First-principles data

Task: estimate the rev-vdW-DF2 result for the band of the bend of SiH bonded to three Si (8 modes per cell) at the reacting site before the step Si-H* + Hf(OMe)4 → Si-Hf(OMe)3* + MeOH on Si(100)-(2×1), with one H on each dimer atom (1.2 nm² cell).
Answer: intensity-weighted average harmonic wavenumber 594 cm-1

Q: What does r2SCAN+rVV10 give for the reaction O-In(acac)2* + H2O → O-In(OH)(acac)* + Hacac (co-reactant's ligand exchange; following O-H* + In(acac)3 → O-In(acac)2* + Hacac; the grafted In is bonded to one O and one OH of the surface) on α-cristobalite SiO2(101) with a single-silanol density of 4.9 nm⁻² (calculated in a cell of 1.63 square nanometers)?
A: The ZPE(TS) − ZPE(adsorbed reactants) is -0.15 eV, the zero-point correction to E_TS − E(separated reactants) is -0.03 eV, the zero-point energy correction to the adsorption energy before reaction is 0.12 eV and the zero-point vibrational energy (ZPVE) correction to the energy of reaction, from separated reactants to separated products is 0.07 eV.

Task: estimate the PBEsol ΔSCF on r2SCAN+rVV10 geometries result for a Ti atom (bonded to 4 O) of intact adsorbed Ti(OiPr)4 on clean Mo(110) (θ = 0.65 nm⁻²) (remark: not checked against measurements; less sure for a transition metal in a compound).
Answer: core-level Ti 2p3/2 binding-energy shift (relative to Ti bonded to 4 O in gaseous Ti(OiPr)4, after adding the adsorbate-free surface's work function) -1.84 eV

Task: estimate the r2SCAN+rVV10 result for a bilayer of GaSe-type GaInS2 (S-Ga-In-S from the bottom) on SnSe2 in AbC CaaC stacking (sites lettered from the bottom, anions in capitals, strained to a common lattice) (remark: not checked against measurements).
Answer: energy relative to AbC AbbA stacking 75.14 meV per unit cell, vdW gap d_vdW (atomic plane to atomic plane) 3.845 Å and electrostatic potential step Δφ across the slab (vacuum above minus below) -302.5 mV

Task: estimate the r2SCAN meta-GGA result for an In vacancy near the interface of Al2O3 on cation-terminated In0.5Ga0.5As(001) (9.3 Å into the In0.5Ga0.5As from interface 2, the lower cation-terminated (001) face of In0.5Ga0.5As against Al2O3, at a site bonded to 4 As) (remark: one site in one model; one charge is only metastable; the same calculation in HSE06 missed its lab check).
Answer: trap energy E_T − E_V for the -2/-3 transition, with respect to the In0.5Ga0.5As valence band 0.46 eV

Task: estimate the r2SCAN+rVV10 result for the reaction O(surface) + F2(g) → 2 F(surface) + 1/2 O2(g) on fluorinated monoclinic HfO2(001), with 7.6 bridging F per nm², after replacing 5.7 O per nm² by 2 F each (1.05 nm² cell) (remark: not checked against measurements; the starting surface has a lower form).
Answer: average reaction energy from zero to this coverage -4.73 eV

Q: What does transition-state theory on r2SCAN+rVV10 give for the reaction Si-O + H2O → Si-OH + H-O of one molecule with one Si-O bond in non-crystalline TiSi2O6 (attack on Si with 4 O ligands, at one bond of length 1.66 Å selected for a low TS, leaving O attached to 1 Si and 1 Ti at 142° relative to the bond) (remark: not checked against measurements; a learned potential made the glass; other bonds change too; rough, as the saddle's unstable mode wasn't resolved; no tunnelling or back reaction)?
A: The log₁₀ A (pre-exponential factor A in s⁻¹, with zero-point correction, 25 °C) is 13.6, the log₁₀ A (pre-exponential factor A in s⁻¹, with zero-point correction, 400 °C) is 13.2 and the log₁₀ A (pre-exponential factor A in s⁻¹, with zero-point correction, 900 °C) is 13.0.

Q: What does LAK on r2SCAN geometries give for BP (F-43m) with a substitutional carbon concentration of 1.3×10²¹ cm⁻³ (3.12% of the phosphorus sublattice) (without spin-orbit coupling, periodic arrangement of neutral dopant atoms, undoped bulk r2SCAN cell dimensions) (remark: not checked against measurements)?
A: The ΔE_V on doping (host-core aligned) is 0.117 eV, the unfolded spectral weight of the valence band maximum is 98 %, the projection of the VBM state onto C is 2.3 %, the ΔE_C on doping (host-core aligned) is 0.107 eV, the retained spectral weight at the conduction band minimum (CBM) is 99 % and the C character of the CBM is 0.3 %.